First-principles data

According to PBEsol, YGe2NbO8 (I-4m2, #119) has a volume of 12 Å³/atom.
At the LDA+SOC level, dicopper tin trisulfide (Cu2SnS3) (Imm2, #44) (3 GPa) shows a density of states within about 0.2 eV of the Fermi level of 0.057 states/eV per atom.